Simulation summary

Crystal & Symmetry & Case & Functional & Remark & Result & lab value \\
\hline
SiC (silicon carbide) & P3m1 & -2% uniaxial strain along [1-100] & HSE06 & - & unit cell dimension a 3.029 angstrom; c-axis lattice parameter 12.58 angstrom; ρ_calc 3.290 g cm⁻³; mean distance to the closest neighbouring atom 1.861 angstrom; minimum first-shell distance around C 1.860 angstrom; longest C–neighbour distance in the first coordination sphere 1.887 angstrom & unstrained SiC (phase not stated): density = 3.2 g/cm³ (fiber) \\
ScAg5 & C2/m & +1% biaxial strain in the (010) plane & HSE06 & - & calculated electronic band gap 0.00 eV & - \\
ordered Ta0.5Nb0.5N & P-3m1 & +0.75% biaxial strain in the (11-20) plane & MS-B86bl & doubtful & Fermi velocity averaged over the Fermi surface 4.535 10⁵ m/s & - \\
Ti2CrAg & P4/mmm & - & AM05 & - & density of states within about 0.2 eV of the Fermi energy 0.940 states/eV per atom; Fermi velocity averaged over the Fermi surface 2.988 10⁵ m/s & - \\
Sn2Pb3Si3 & Amm2 & +1.5% biaxial strain in the (001) plane, other dimensions held & TM & doubtful: the k-mesh, or the interpolation on it, may be too coarse & density of states within about 0.2 eV of the Fermi energy 0.150 states/eV per atom & - \\
KTiTe2 & R3m & on the lattice of KZrTe2 & HSE06 & - & maximum site-projected spin moment 0.991 Bohr magnetons & - \\
C7H5FO2 (fluorobenzoic acid) & P2_1 & - & HSE06+D3 & - & calculated electronic band gap 3.28 eV & - \\
Pb5SnSe6 & P-3m1 & +3% biaxial strain in the (11-20) plane & GFN1-xTB (tight binding) & - & V/N 26.2 Å³/atom & - \\
Mg2LaTaO6 & R-3 & - & N12 & doubtful & directionally averaged hole effective mass (harmonic mean) 3.174 m0 & - \\
CoNiSi2 & P2_1 & +5.4% shear strain between [010] and [001] & LDA (VWN) & - & density of states within about 0.2 eV of the Fermi energy 0.405 states/eV per atom & - \\
BaLaMn2S5 & P4/mmm & - & PBEsol & - & V/N 21.4 Å³/atom & - \\
Mg3Hg2Zn3S8 & P3m1 & - & HSE06 & - & ρ_calc 4.287 g cm⁻³; mean distance to the closest neighbouring atom 2.413 angstrom; unit cell dimension a 3.984 angstrom; c-axis lattice parameter 26.11 angstrom; avg. NN distance at the Mg site (4 neighbors) 2.438 angstrom & - \\
AgAlSiTe2Se2 & C2 & C2 order with 33% unlike pairs & PET-OMAD-S (machine-learned potential) & - & E_f -0.30 eV atom⁻¹ & - \\
Sr2TeCl2 & P-3m1 & - & rev-vdW-DF2 & - & electron effective mass 0.53 m0 & - \\
Nb2Co8NiTa & P3m1 & - & PBEsol & - & V/N 11.7 Å³/atom & - \\
C6Br2N4S2 & P2_1/c & at 6 GPa & r2SCAN+D3(BJ) & - & directionally averaged hole effective mass (harmonic mean) 2.075 m0 & - \\